Calculated properties

crystal, system, functional, remark, ground-state Bader charge of O [e], "Q_Bader of O (final state, incl. core-hole charge) [e]"
(101) face of alpha-cristobalite SiO2 carrying 4.9 hydroxyls per square nanometre as single silanols, "surface O atom (bonded to H and Si, and to Mo of the adsorbate; donating an H bond to O; 0.3 Å below the adsorbate-free surface's top heavy atom) beside the adsorbed product of the step Mo(CO)6 → Mo(CO)5* + CO, coverage 0.61 per nm²", r²SCAN on r²SCAN+rVV10 geometries, the product may have lower forms, -1.50, -0.92